Simulation summary

Q: What does r2SCAN give for a Pd-for-Ni substitution in NiSi (Pmmn) (1 in 16)?
A: The DOS near EF (about ±0.4 eV) is 0.264 states/eV per atom.

Task: estimate the vdW-DF3-opt1 result for Zr3Ni4Ge4 (Immm).
Answer: DOS near EF (about ±0.4 eV) 0.447 states/eV per atom

Task: estimate the HSEsol result for Ta substituting for Ti (15-fold site) in Ti3Pt2Si3 (Cmcm) (1 in 18).
Answer: DOS near EF (about ±0.4 eV) 0.390 states/eV per atom

Task: estimate the r2SCAN result for BaPd6Sb4 (P-6m2).
Answer: DOS near EF (about ±0.4 eV) 0.464 states/eV per atom

Q: What does PBEsol give for L12 Fe3Ga (Pm-3m)?
A: The DOS near EF (about ±0.4 eV) is 0.676 states/eV per atom, the near-EF spin polarization is -14.36 % and the largest local magnetic moment (spin contribution) is 2.345 μB.
Experiment gives Fe3Ga (Fm-3m) an ordered moment of 1.5 μB (for Fe, 298 K, site A).

Task: estimate the HSE06 result for Ca2Cu4AlGe3 (C222).
Answer: DOS near EF (about ±0.4 eV) 0.329 states/eV per atom

Q: What does HSE06 give for δ-YH2 (Fm-3m)?
A: The DOS near EF (about ±0.4 eV) is 0.172 states/eV per atom.

Q: What does r2SCAN+SOC give for neutral antisite Sr on the La sublattice in Sr2Ca4La (P3m1) (28-atom cell)?
A: The DOS near EF (about ±0.4 eV) is 1.324 states/eV per atom.

Task: estimate the TM result for a Pb-for-Al substitution in B2 IrAl (12.5% Pb).
Answer: DOS near EF (about ±0.4 eV) 0.568 states/eV per atom

Q: What does PBEsol give for a Cu-for-Ag substitution (site 2 of 2) in Ag3SnSe4 (I-42m) (1 in 12)?
A: The DOS near EF (about ±0.4 eV) is 0.501 states/eV per atom.

Q: What does HISS give for a Zr-for-Ti substitution (10-fold site) in Ti3Bi (C2/c) (1 in 24)?
A: The DOS near EF (about ±0.4 eV) is 0.630 states/eV per atom.

Q: What does r2SCAN+SOC give for neutral antisite Zn on the Au sublattice (site 5 of 5) in Au12AgZn3 (P4/mmm) (32-atom cell)?
A: The DOS near EF (about ±0.4 eV) is 0.292 states/eV per atom.

Task: estimate the HSE06 result for a Ta-for-Ti substitution in TiNb2Ga2 (P4/mbm) (1 in 6).
Answer: DOS near EF (about ±0.4 eV) 0.512 states/eV per atom

Q: What does PBEsol give for a Pd-for-Au substitution in Au2Zn3 (P-3m1) (1 in 18)?
A: The DOS near EF (about ±0.4 eV) is 0.339 states/eV per atom.

Q: What does PBEsol give for a Ca-for-Ba substitution (site 1 of 2) in Ba3Hf2InO9 (P-3m1) (1 in 6)?
A: The DOS near EF (about ±0.4 eV) is 0.772 states/eV per atom.

Task: estimate the r2SCAN+SOC result for a neutral Y monovacancy (13-fold site) in Y5Ru4Ga (P4/mmm) (40-atom cell).
Answer: DOS near EF (about ±0.4 eV) 0.678 states/eV per atom

Q: What does r2SCAN give for Ti3NbNi4 (I4mm)?
A: The DOS near EF (about ±0.4 eV) is 0.915 states/eV per atom and the energy relative to the composition-weighted average of TiNi and NbNi in their P4/nmm forms is -25.09 meV per atom.

Task: estimate the PBEsol result for Ba3Sn8Bi (P3m1).
Answer: DOS near EF (about ±0.4 eV) 0.497 states/eV per atom

Task: estimate the HSE06 result for a neutral Zn vacancy (next to 10 Zn) in ZrPdZn11 (P-1) (26-atom cell).
Answer: DOS near EF (about ±0.4 eV) 0.302 states/eV per atom

Task: estimate the PBEsol result for a Lu-for-Pu substitution in PuCoAl (P-62m) (1 in 9) (remark: doubtful).
Answer: DOS near EF (about ±0.4 eV) 1.948 states/eV per atom, near-EF spin polarization 63.03 %, cell spin magnetic moment 35.21 μB and largest local magnetic moment (spin contribution) 4.460 μB

Q: What does SCAN+rVV10 give for W substituting for Si in fluorite-type CoSi2 (Fm-3m) (1 in 16)?
A: The DOS near EF (about ±0.4 eV) is 0.336 states/eV per atom.

Task: estimate the r2SCAN+rVV10 result for Hf2Ti3N4 (P-3m1).
Answer: DOS near EF (about ±0.4 eV) 0.437 states/eV per atom

Task: estimate the r2SCAN result for Zr3CrSe6 (R-3).
Answer: DOS near EF (about ±0.4 eV) 0.435 states/eV per atom, near-EF spin polarization 7.23 % and largest local magnetic moment (spin contribution) 3.737 μB

Task: estimate the r2SCAN result for Ni3Si4 (P-1).
Answer: DOS near EF (about ±0.4 eV) 0.307 states/eV per atom